Simulation summary

We ran PBEsol on a (112̄0) slab of CuCo (P6̄m2) (7.4 Å film) and found that its density of states within about 0.2 eV of the Fermi level is 1.112 states/eV per atom, its spin polarisation near the Fermi level is -74.09 % and its largest spin moment on one atom is 1.787 μB.
We ran PBE on a (100) slab of Rh₃Te₂ (Cmcm) (3.7 Å film) and found that its density of states within about 0.2 eV of the Fermi level is 0.790 states/eV per atom.
When a (112̄0) slab of InAg (P6̄m2) (6.5 Å film) is calculated with WC, the density of states within about 0.2 eV of the Fermi level is 0.395 states/eV per atom.
When a (001) slab of Ni₄HfAs₂ (P4₂/mnm) (7.5 Å film) is calculated with PBE, the density of states within about 0.2 eV of the Fermi level is 0.837 states/eV per atom.